First-principles data

HSE gives Cs2AuBr7 in I4/mmm (remark: doubtful) a hole effective mass (harmonic mean over directions) of 0.937 m₀.

GGA-PBEsol predicts that NiNbO4 in I41md has a hole effective mass (harmonic mean over directions) of 0.985 m₀, an isotropic shear modulus μ (Hill approximation) of 84.46 GPa, a modulus of elasticity (Hill average) of 221.6 GPa, an elastic modulus C11 of 365.6 GPa, an elastic modulus C12 of 29.58 GPa and an elastic modulus C13 of 158.2 GPa.

revTPSS predicts that tetragonal NaAlSe2 in I-42d, No. 122 has a hole effective mass (harmonic mean over directions) of 0.627 m₀.

GGA-PBEsol predicts that Rb3RhCl5F in Cm (remark: doubtful) has a hole effective mass (harmonic mean over directions) of 5.111 m₀.

GGA-PBEsol gives monoclinic Cs3Rb2I5 in C2/m, No. 12 a hole effective mass (harmonic mean over directions) of 1.115 m₀, an isotropic shear modulus μ (Hill approximation) of 4.72 GPa, a modulus of elasticity (Hill average) of 12.27 GPa, a Poisson's ratio (Voigt–Reuss–Hill average) of 0.301 and a polycrystalline longitudinal sound velocity of 2.090 km s⁻¹.

TASK gives monoclinic MgPb4S4Se in C2/m, No. 12 a hole effective mass (harmonic mean over directions) of 0.257 m₀.

r²SCAN gives monoclinic MgCd3Zn2Te2Se4 in Cm, No. 8 a hole effective mass (harmonic mean over directions) of 0.347 m₀ and a formation energy referenced to the Cm phases of MgCd3Zn2Se6 and MgCd3Zn2Te6 of 14.26 meV atom⁻¹.

r²SCAN predicts that triclinic Cs2AlGaC4O12 in P-1, No. 2 (remark: doubtful) has a hole effective mass (harmonic mean over directions) of 4.844 m₀.

r2SCAN+D3(BJ) gives monoclinic Ga4TeSe2S in P2/m, No. 10 a hole effective mass (harmonic mean over directions) of 0.337 m₀.

r2SCAN+D3(BJ) predicts that Li2Y2I5Br3 in Cm (remark: doubtful) has a hole effective mass (harmonic mean over directions) of 1.143 m₀.

DFT-LDA gives Rb4KF5 in I4/m (remark: doubtful) a hole effective mass (harmonic mean over directions) of 2.847 m₀.

WC gives BaSr2V2O8 in R3m a hole effective mass (harmonic mean over directions) of 2.198 m₀.

SOGGA gives monoclinic MgCdTeS in Cm, No. 8 (remark: doubtful) a hole effective mass (harmonic mean over directions) of 0.601 m₀.

r²SCAN predicts that triclinic SrCa3Al4O10 in P1, No. 1 (remark: doubtful) has a hole effective mass (harmonic mean over directions) of 1.326 m₀.

GGA-PBEsol gives monoclinic Be2Zn2Te3Se in Pm, No. 6 a hole effective mass (harmonic mean over directions) of 0.323 m₀, an isotropic shear modulus μ (Hill approximation) of 31.80 GPa, a modulus of elasticity (Hill average) of 80.64 GPa, an ω_max(Γ) of the simulation cell of 492.3 cm-1, a formation energy referenced to the Pmc21 phases of BeZnTe2 and BeZnSe2 of 27.64 meV atom⁻¹ and a Poisson's ratio (Voigt–Reuss–Hill average) of 0.268.

GGA-PBEsol predicts that orthorhombic Be4Zn3CdS2Te6 in Fmm2, No. 42 has a hole effective mass (harmonic mean over directions) of 0.284 m₀ and a formation energy referenced to the Pmm2 phases of Be2Cd2STe3 and Be2Zn2STe3 of 5.238 meV atom⁻¹.